formula & space group & method & remark & result \\
\hline
La3Os2O10 & C2/m & r2SCAN & - & modulus of rigidity 57.3 GPa; Young's modulus of elasticity 150 GPa; Poisson ratio (ν) 0.31; density 8.04 g/cm^3; bulk modulus of elasticity 126 GPa; A^U 0.87 \\
Mg$_{6}$Pd$_{5}$Pt & Cmmm, orthorhombic & r2SCAN & elastically unstable & elastic constant C$_{44}$ 60.6 GPa; elastic constant C$_{55}$ 60.7 GPa; elastic constant C$_{66}$ -4.3 GPa \\